DFT results

Task: estimate the HSE06 result for a neutral Ta vacancy defect (next to 8 W) in Ta₄W₃Ru [Pmmm, #47] (periodic cell with 32 atoms).
Answer: average DOS within approximately ±0.4 eV of the Fermi level 0.498 states/eV per atom

Q: What does r2SCAN give for Sn₂F₃Cl [P2₁3, #198]?
A: The theoretical maximum gap around the Fermi energy is 4.002 eV and the theoretical gap between the highest occupied and lowest unoccupied levels is 4.002 eV.

Q: What does r2SCAN give for Bi at the Sn position in a sheet of TiNiSnS₃ (substitution level 1/6)?
A: The substitutional energy is -0.05 eV.

Q: What does HSE06 give for Pt substituting for Ni in CdNiC2O6 [R-3] (1 in 7)?
A: The theoretical maximum gap around the Fermi energy is 3.398 eV, the theoretical gap between the highest occupied and lowest unoccupied levels is 3.398 eV, the total spin moment per cell is 12 μB and the largest on-site spin moment is 1.772 μB.

Q: What does r2SCAN+SOC give for ZrCoC [P6̄2m, #189]?
A: The theoretical VBM–CBM gap is 0.00 eV.

Task: estimate the PBEsol result for monoclinic aluminium niobate [C2/m, #12].
Answer: volume per atom 11.7 Å3/atom

Q: What does r2SCAN+D3(BJ) give for a sheet of VPt3S3Se5 [Cm] (1 layer)?
A: The ΔE_f is -0.44 eV atom⁻¹.

Task: estimate the PBEsol result for Zr₃MoVRuSi₃ [Pm, #6].
Answer: net magnetization 0.13 Bohr magnetons per atom